DFT results

Calculations on the ligand transfer F* + Zn(CH3)2 → CH3* + ZnF(CH3), which hands CH3 to a top Al atom (originally bonded to 3 O and 3 F) on fluorinated α-Al2O3(0001), with 15.3 F per nm² (1.37 nm² cell) with rev-vdW-DF2//r2SCAN+rVV10 (remark: r2SCAN+rVV10 missed its lab check on barriers; a surface atom is also pulled from its site) yield an activation barrier (from the adsorbed state) of 1.76 eV, a transition-state energy (relative to the separated reactants) of 1.52 eV and a reverse barrier (from the adsorbed products) of 0.38 eV.
Calculations on the reaction O-H* + BuCN → O-(BuCN·H)* (BuCN = pentanenitrile) on methylated amorphous SiO₂ with 2.8 Si-CH₃/nm² and 1.4 OH/nm² (model of SiOCH) (1.45 nm² cell) with rev-vdW-DF2//r2SCAN+rVV10 (remark: r2SCAN+rVV10 missed its lab check on barriers; one patch of a glass that a learned potential made; the slab may have a lower form) yield an activation barrier (from the adsorbed state) of 2.00 eV and a transition-state energy (relative to the separated reactants) of 1.14 eV.
Calculations on the reaction Ru(chd)(CO)2* + H2 → RuH(CO)2(chd·H)* (and then RuC8H10O2 leaves to the gas) on amorphous Si3N4 with 4.3 NH2 and 4.3 NH per nm², carrying the product of Ru(chd)(CO)3 → Ru(chd)(CO)2* + CO (1.16 nm² cell) with rev-vdW-DF2//r2SCAN+rVV10 (remark: not checked against measurements; its edge-sharing tetrahedra may be unusually reactive; one patch of a glass that a learned potential made; the slab has a lower form) yield an activation barrier (from the adsorbed state) of 0.86 eV, a transition-state energy (relative to the separated reactants) of 0.68 eV, a reaction energy (from the separated reactants to the adsorbed products) of 0.03 eV, a reaction energy (from the separated reactants to the separated products) of 0.67 eV and a desorption energy of the gaseous product of 0.64 eV.
With rev-vdW-DF2//r2SCAN+rVV10, we obtain for the reaction [C4H7O]* + Ru(PhEt)(Et-chd) → [C4H7O]Ru(PhEt)* + Et-chd (Ru(PhEt)(Et-chd) = (1-ethyl-1,4-cyclohexadiene)(ethylbenzene)ruthenium) at a full inhibitor layer of butanal (bound by butanal → C4H7O* + ½ H2; 5.6 per nm²) on bare TiN(100) (1.78 nm² cell) (remark: not checked against measurements; from a constrained structure, not a true saddle; its electronic state is in doubt) an activation barrier (from the adsorbed state) of 5.37 eV.
With PBE0-D3(BJ) on r2SCAN+rVV10 geometries, we obtain for the reaction Si-O + H2 → Si-H + H-O of one molecule with one Si-O bond in organosilicate glass (SiCOH) with CH3/Si = 1 (Si₂₂C₂₂O₃₃H₆₆ model) (at the bond with the lowest transition state found) (remark: barely checked against measurements; the glass is a bond-switching model; probably about 0.2 eV too low, to judge by coupled cluster on molecules) an activation barrier (from the molecule's lowest state beside the bond) of 2.51 eV.
With rev-vdW-DF2//r2SCAN+rVV10, we obtain for the reaction H* + H* → H2(g) (recombinative desorption) at neighbouring atoms of two dimers in one row (Ge-H and Ge-H) on hydrogen-terminated Si(001)-2×1 surface (2.36 nm² cell) (remark: r2SCAN+rVV10 missed its lab check on barriers) an activation barrier of 1.37 eV, a reverse barrier (from the adsorbed products) of -0.09 eV and an overall barrier (largest rise from any state to a later one, desorption included) of 1.54 eV.
Calculations on the reaction Ge-H* + BuSH → Ge-SBu* + H2 (BuSH = butanethiol) on Ge(100)-(2×1):H with one H per dimer atom (1.28 nm² cell) with rev-vdW-DF2//r2SCAN+rVV10 (remark: r2SCAN+rVV10 missed its lab check on barriers) yield an activation barrier (from the adsorbed state) of 1.50 eV and a transition-state energy (relative to the separated reactants) of 1.14 eV.
With rev-vdW-DF2//r2SCAN+rVV10, we obtain for the reaction C4H7O2* + H* → nPrCOOH at a full inhibitor layer of butanoic acid (bound by nPrCOOH + OH* → C4H7O2* + H2O; 5.0 per nm²) on OH-terminated amorphous HfO₂ (6.7 OH nm⁻²) (1.19 nm² cell) (remark: r2SCAN+rVV10 missed its lab check on layers' densities and losses; one patch of a glass that a learned potential made) an activation barrier of 1.30 eV, a reaction energy (to the adsorbed products) of 1.29 eV, a reaction energy (to the separated products) of 2.27 eV and a desorption energy of the gaseous product of 0.98 eV.
Calculations on the reaction BH3(g) → BH2* + H* (dissociative adsorption; BH2 goes to the Sn atom and H to the Si atom) at the two atoms of one dimer (bare Si and bare Sn) on 2×1-reconstructed clean Si(001) (2.36 nm² cell) with HSE06-D3(BJ)//r2SCAN+rVV10 (remark: r2SCAN+rVV10 missed its lab check on barriers) yield an activation barrier (from the adsorbed state) of 0.25 eV, a transition-state energy (relative to the separated reactants) of -1.33 eV and a reverse barrier of 0.27 eV.
Calculations on the reaction BuSH → SBu* + H* (by S-H scission, opening one of the surface's Si-Si bonds; BuSH = butanethiol) on silicon (100)-(2×1) surface in which every dimer carries one NH₂ group and one hydrogen atom (NH₂ always on the same side of the row) (1.18 nm² cell) with rev-vdW-DF2//r2SCAN+rVV10 (remark: r2SCAN+rVV10 missed its lab check on barriers) yield an activation barrier (from the adsorbed state) of 1.48 eV and a transition-state energy (relative to the separated reactants) of 0.95 eV.
With RPBE//r2SCAN+rVV10, we obtain for the reaction O-H* + In(acac)3 → O-In(acac)2* + Hacac (first ligand exchange) on amorphous InGaZnO₄ with a surface OH concentration of 6.9 per nm² (1.16 nm² cell) (remark: r2SCAN+rVV10 missed its lab check on barriers; crowded by its periodic images; one patch of a glass that a learned potential made) an activation barrier (from the adsorbed state) of 1.01 eV, a transition-state energy (relative to the separated reactants) of 2.15 eV and a reverse barrier (from the adsorbed products) of 0.04 eV.
With rev-vdW-DF2 on r2SCAN+rVV10 geometries, we obtain for the reaction Si-O + HCl → Si-Cl + H-O of one molecule with one Si-O bond in Si₂N₂O (amorphous) (at the bond with the lowest transition state found) (remark: barely checked against measurements; a learned potential made the glass; probably about 0.2 eV too low, to judge by coupled cluster on molecules; the molecule may have easier ways to react; the attacked bond doesn't fully break) an activation barrier (from the molecule's lowest state beside the bond) of 0.38 eV.